DFT results

- the aqueous cleavage of the Si-O bond of Si(NH2)3-OSiH3 (a cluster model of silicon oxynitride) by HO2⁻ (keeping its O-O bond), 3 further explicit waters, etchant at 1 mol/L, associative path: ωB97M-V/SMD//B3LYP-D4 (remark: this method missed its lab check; probably overstates the barrier, as another protonated group would leave first) Gibbs energy of activation at 25 °C taken as the largest increase from the reactants or any preceding minimum 67.3 kJ mol⁻¹, log10 of the reaction rate per bond in 1/s from the Eyring equation at 25 °C with 1 M etchant 1.0, log_10 of the second-order transition-state theory rate constant per bond in M⁻¹ s⁻¹ (25 °C, dilute limit) 3.2
- the aqueous cleavage of the Si-C bond of Si(OH)3-C6H5 (a cluster model of a low-k film, as made or after a plasma) by OH⁻, 3 further explicit waters, etchant at 1 mol/L, associative path: r²SCAN-D4/SMD//B3LYP-D4 (remark: this method missed its lab check; B3LYP-D4 and ωB97M-V disagree, so the saddle may be misplaced) Gibbs energy of activation at 25 °C taken as the largest increase from the reactants or any preceding minimum 118.6 kJ mol⁻¹, log10 of the reaction rate per bond in 1/s from the Eyring equation at 25 °C with 1 M etchant -8.0
- H₂SO₄-mediated Ga–N bond scission in the GaN model cluster Ga(OH)₂(H₂O)-NHGa(OH)₂(H₂O) in water, route starting with metal binding of the new group, in 1 M pre-associated etchant with 3 extra explicit solvent waters: ωB97M-V/C-PCM//B3LYP-D4 (remark: this method missed its lab check; the metal has fewer neighbors than in many solids, so may react far more easily than its film; the metal may hold too few waters; ωB97M-V's barriers on metals are below measured ones; forms with a further bridge, which can be much lower, were left out) Gibbs energy of activation at 25 °C taken as the largest increase from the reactants or any preceding minimum 78.8 kJ mol⁻¹, log10 of the reaction rate per bond in 1/s from the Eyring equation at 25 °C with the preassociated etchant complex at 1 M -1.0
- the aqueous oxidation of the Si-H bond of Si(SiH3)3-H (a cluster model of silicon) by H2O2, 1 further explicit water, etchant at 1 mol/L, multistep oxidation: ωB97M-V/C-PCM//B3LYP-D4 (remark: this method missed its lab check) Gibbs energy of activation at 25 °C taken as the largest increase from the reactants or any preceding minimum 164.5 kJ mol⁻¹, log10 of the reaction rate per bond in 1/s from the Eyring equation at 25 °C with 1 M etchant -16.0
- the aqueous cleavage of the Al-N bond of AlCl2(H2O)-NH2 (a cluster model of AlN) by OH⁻, 3 further explicit waters, etchant at 1 mol/L, hydrolysis: LC-ωPBE-D3(BJ)/SMD//B3LYP-D4 (remark: this method missed its lab check; the metal has fewer neighbors than in many solids, so may react far more easily than its film; the metal may hold too few waters; ωB97M-V's barriers on metals are below measured ones) Gibbs energy of activation at 25 °C taken as the largest increase from the reactants or any preceding minimum 32.5 kJ mol⁻¹, log10 of the reaction rate per bond in 1/s from the Eyring equation at 25 °C with 1 M etchant 7.1
- the aqueous cleavage of the Si-Sb bond of Si(OH)3-SbH2 (a cluster model of antimony-doped silicon) by water, 3 further explicit waters, in pure water, associative path: PBE0-D3(BJ)/SMD//B3LYP-D4 (remark: this method missed its lab check) Gibbs energy of activation at 25 °C taken as the largest increase from the reactants or any preceding minimum 61.8 kJ mol⁻¹, log10 of the pseudo-first-order Eyring rate constant per bond in s⁻¹ at 25 °C in pure water 2.0
- aqueous cleavage of the Si-O bond of Si(OH)2-O in the ring Si(OH)2O(SiH2O)3 (a cluster model of SiO2) by F⁻ with NH4⁺, extra explicit H2O: 3, etchant: 1 mol/L, preassociated, mechanism: associative: ωB97M-V/SMD//B3LYP-D4 (remark: this method missed its lab check) Gibbs energy of activation at 25 °C taken as the largest increase from the reactants or any preceding minimum 59.5 kJ mol⁻¹, log10 of the reaction rate per bond in 1/s from the Eyring equation at 25 °C with the preassociated etchant complex at 1 M 2.4
- F⁻ attack with NH₄⁺ on the Ge-Ge bond of GeH(OH)₂-GeH₃ in aqueous solution (germanium cluster model), associative route in 1 M pre-associated etchant with 3 extra explicit solvent waters, an alternative to the lowest-lying route located: ωB97M-V/C-PCM//B3LYP-D4 (remark: this method missed its lab check; ωB97M-V's barriers for Ge and SiGe are far above those from measured etch rates) Gibbs energy of activation at 25 °C taken as the largest increase from the reactants or any preceding minimum 114.4 kJ mol⁻¹
- oxidation of the Si–H bond in the silicon cluster model Si(SiH₃)₂(OH)–H by aqueous H₂SO₅, 3 more H2O in the explicit shell, preassociated etchant at 1 mol/L, alternative to the lowest route, oxidation in one elementary step: PBE0-D3(BJ)/SMD//B3LYP-D4 (remark: this method missed its lab check) Gibbs energy of activation at 25 °C taken as the largest increase from the reactants or any preceding minimum 92.3 kJ mol⁻¹
- aqueous cleavage of the Si-H bond of Si-H on the dimer of a nine-atom cage cut from Si(100) and capped with H (a cluster model of silicon) by OH⁻ with N(CH3)4⁺, associative route in 1 M pre-associated etchant with 3 extra explicit solvent waters, an alternative to the lowest-lying route located: ωB97M-V/SMD//B3LYP-D4 (remark: this method missed its lab check) Gibbs energy of activation at 25 °C taken as the largest increase from the reactants or any preceding minimum 67.4 kJ mol⁻¹
- F⁻(aq) cleavage of Si-O in Si(CH₂NH₂)(OH)₂-OSiH₃, a model cluster for a low-k film or a monolayer of silane, explicit solvation by 3 further H2O, 1 mol dm⁻³ etchant, by an associative mechanism: ωB97M-V/C-PCM//B3LYP-D4 (remark: this method missed its lab check) Gibbs energy of activation at 25 °C taken as the largest increase from the reactants or any preceding minimum 54.8 kJ mol⁻¹, log10 of the reaction rate per bond in 1/s from the Eyring equation at 25 °C with 1 M etchant 3.2
- aqueous etch step in which HF breaks the Si-N bond of SiF₂-NH in silicon nitride modeled as the ring cluster SiF₂NH(SiH₂NH)₃, explicit solvation by 3 further H2O, 1 mol dm⁻³ etchant, associative mechanism as an alternative to the lowest route found: r²SCAN-D4/SMD//B3LYP-D4 (remark: this method missed its lab check; ωB97M-V's Si-N barriers are far below those from measured etch rates) Gibbs energy of activation at 25 °C taken as the largest increase from the reactants or any preceding minimum 30.8 kJ mol⁻¹
- Si–C bond breaking by HF₂⁻ ions in aqueous solution for SiF₃–C₆H₅, a cluster model of an unexposed or plasma-treated low-k dielectric film, explicit solvation by 3 further H2O, 1 mol dm⁻³ etchant, by an associative mechanism: r²SCAN-D4/SMD//B3LYP-D4 (remark: this method missed its lab check) Gibbs energy of activation at 25 °C taken as the largest increase from the reactants or any preceding minimum 68.6 kJ mol⁻¹, log10 of the reaction rate per bond in 1/s from the Eyring equation at 25 °C with 1 M etchant 0.8
- the aqueous cleavage of the Ge-Si bond of Ge(OH)3-SiH3 (a cluster model of SiGe) by OH⁻ with N(CH3)4⁺, 3 further explicit waters, etchant at 1 mol/L, its parts already together, associative path: r²SCAN-D4/SMD//B3LYP-D4 (remark: this method missed its lab check; ωB97M-V's barriers for Ge and SiGe are far above those from measured etch rates) Gibbs energy of activation at 25 °C taken as the largest increase from the reactants or any preceding minimum 86.8 kJ mol⁻¹, log10 of the reaction rate per bond in 1/s from the Eyring equation at 25 °C with the preassociated etchant complex at 1 M -2.4
- aqueous cleavage of the Si-B bond of SiF3-BH3⁻ (a cluster model of boron-doped silicon) by HF, explicit solvation by 3 further H2O, 1 mol dm⁻³ etchant, by an associative mechanism: ωB97M-V/SMD//B3LYP-D4 (remark: this method missed its lab check) Gibbs energy of activation at 25 °C taken as the largest increase from the reactants or any preceding minimum 120.6 kJ mol⁻¹, log10 of the reaction rate per bond in 1/s from the Eyring equation at 25 °C with 1 M etchant -8.3, log_10 of the second-order transition-state theory rate constant per bond in M⁻¹ s⁻¹ (25 °C, dilute limit) -8.3
- aqueous cleavage of the Si-H bond of SiH-H on an edge of a ten-atom cage cut from silicon and capped with H, as on a (100) face (a cluster model of silicon) by water (helped by NH3), explicit solvation by 3 further H2O, 1 mol dm⁻³ etchant, by an associative mechanism: PBE0-D3(BJ)/SMD//B3LYP-D4 (remark: this method missed its lab check) Gibbs energy of activation at 25 °C taken as the largest increase from the reactants or any preceding minimum 82.2 kJ mol⁻¹, log10 of the reaction rate per bond in 1/s from the Eyring equation at 25 °C with 1 M etchant -1.6
- H₃PO₄-promoted Si–N hydrolysis of the silicon nitride model cluster Si(NHSiH₃)₃-NH₂ in water, explicit solvation by 3 further H2O, 1 mol dm⁻³ etchant, associative mechanism as an alternative to the lowest route found: PBE0-D3(BJ)/SMD//B3LYP-D4 (remark: this method missed its lab check; ωB97M-V's Si-N barriers are far below those from measured etch rates) Gibbs energy of activation at 25 °C taken as the largest increase from the reactants or any preceding minimum 45.2 kJ mol⁻¹
- Si–N bond cleavage in the silicon nitride cluster model Si(NHSiH₃)(OH)₂-NHSiH₃ by HF with HCl in aqueous solution, extra explicit H2O: 3, etchant: 1 mol/L, preassociated, mechanism: associative: LC-ωPBE-D3(BJ)/SMD//B3LYP-D4 (remark: this method missed its lab check; ωB97M-V's Si-N barriers are far below those from measured etch rates) Gibbs energy of activation at 25 °C taken as the largest increase from the reactants or any preceding minimum 24.8 kJ mol⁻¹, log10 of the reaction rate per bond in 1/s from the Eyring equation at 25 °C with the preassociated etchant complex at 1 M 8.4
- OH⁻-mediated breaking of the Si–H bond of SiH(NH₂)₂–H in water (cluster model for H-rich nitride or polysilazane), explicit solvation by 3 further H2O, 1 mol dm⁻³ etchant, associative mechanism as an alternative to the lowest route found: r²SCAN-D4/SMD//B3LYP-D4 (remark: this method missed its lab check) Gibbs energy of activation at 25 °C taken as the largest increase from the reactants or any preceding minimum 48.6 kJ mol⁻¹
- the aqueous cleavage of the Si-O bond of Si(OSiH3)2(OH)-OH (a cluster model of SiO2) by acid hydrolysis with H3O⁺, 3 further explicit waters, etchant at 1 mol/L, associative path: r²SCAN-D4/SMD//B3LYP-D4 (remark: this method missed its lab check; probably too high, as the hydronium must stay beside the bond) Gibbs energy of activation at 25 °C taken as the largest increase from the reactants or any preceding minimum 73.1 kJ mol⁻¹, log10 of the reaction rate per bond in 1/s from the Eyring equation at 25 °C with 1 M etchant 0.0
- Ge-Si bond breaking by HF(aq) plus H₃O⁺(aq) in SiGe modeled as a Ge(SiH₃)₂(OH)-SiH₃ cluster, 1 M pre-complexed etchant, +3 explicit H2O, direct reaction, no adduct formed: LC-ωPBE-D3(BJ)/SMD//B3LYP-D4 (remark: this method missed its lab check; ωB97M-V's barriers for Ge and SiGe are far above those from measured etch rates) Gibbs energy of activation at 25 °C taken as the largest increase from the reactants or any preceding minimum 177.2 kJ mol⁻¹, log10 of the reaction rate per bond in 1/s from the Eyring equation at 25 °C with the preassociated etchant complex at 1 M -18.3
- the aqueous cleavage of the Si-O bond of Si(C(CH3)3)(OH)2-OSiH3 (a cluster model of a low-k film or a silane's monolayer) by acid hydrolysis with H3O⁺, 3 further explicit waters, etchant at 1 mol/L, associative path: ωB97M-V/SMD//B3LYP-D4 (remark: this method missed its lab check; probably too high, as the hydronium must stay beside the bond) Gibbs energy of activation at 25 °C taken as the largest increase from the reactants or any preceding minimum 102.9 kJ mol⁻¹, log10 of the reaction rate per bond in 1/s from the Eyring equation at 25 °C with 1 M etchant -5.2, log_10 of the second-order transition-state theory rate constant per bond in M⁻¹ s⁻¹ (25 °C, dilute limit) -5.2
- the aqueous cleavage of the Ge-O bond of Ge(OH)3-OSiH3 (a cluster model of SiGe's oxide) by F⁻, no further explicit waters, etchant at 1 mol/L, associative path: ωB97M-V/C-PCM//B3LYP-D4 (remark: this method missed its lab check; with so few waters the barrier may be far off) Gibbs energy of activation at 25 °C taken as the largest increase from the reactants or any preceding minimum 71.1 kJ mol⁻¹, log10 of the reaction rate per bond in 1/s from the Eyring equation at 25 °C with 1 M etchant 0.3
- the aqueous cleavage of the Si-N bond of Si(CH3)3-NHSiH3 (a cluster model of SiCN) by water (helped by NH3), 3 further explicit waters, etchant at 1 mol/L, an alternative to the lowest path found, direct path with no adduct: ωB97M-V/SMD//B3LYP-D4 (remark: this method missed its lab check; ωB97M-V's Si-N barriers are far below those from measured etch rates) Gibbs energy of activation at 25 °C taken as the largest increase from the reactants or any preceding minimum 121.9 kJ mol⁻¹